With optB88-vdW, we obtain for the (110) surface of ZrTaIr2 in P4/mmm (4.2 Å film) an average DOS within approximately ±0.2 eV of the Fermi level of 1.100 states/eV per atom.
With mBEEF, we obtain for a La-on-Sr substitution in SrYGa4 in I-4m2, #119 (1 in 5) an average DOS within approximately ±0.4 eV of the Fermi level of 0.532 states/eV per atom.
Calculations on MgSc3Ni2 in P4/mmm, #123 with DFT (PBEsol) yield a ΔH_f of -0.35 eV per atom.
Calculations on neutral Si on the C site (next to 3 Mo and 3 Ti) in Ti2MoC2Si in P6_3mc, #186 (48-atom cell) with HSE06 hybrid DFT yield an average DOS within approximately ±0.4 eV of the Fermi level of 0.240 states/eV per atom.